Computed values

DD-PBE0 on HSE06 geometries predicts that a Ti atom occupying a Si lattice site neighboring a S atom occupying a C lattice site in 4H-SiC (4H polytype, charge 0, spin 1, on the quasi-cubic site of C and the quasi-cubic site of Si, about C3v symmetry) has a summed spin population Σρ(C) of 0.31 electrons, a summed spin population Σρ(S) of 0.12 electrons, a summed spin population Σρ(Si) of 0.40 electrons and a summed spin population Σρ(Ti) of 1.17 electrons.